| compound | system | method | remark | core-level Co 2p3/2 binding-energy shift (relative to the substrate's own line) [eV] |
|---|---|---|---|---|
| clean Co(0001) surface | surface Co atom (bonded to 9 Co, and to N of the adsorbate; 0.3 Å above the adsorbate-free surface's top heavy atom) beside intact adsorbed NEt3, at a coverage of 1.19/nm² | RPBE ΔSCF on r²SCAN+rVV10 geometries | its lab check passed, but had no case like this; about the mean of a spin-split line | -0.21 |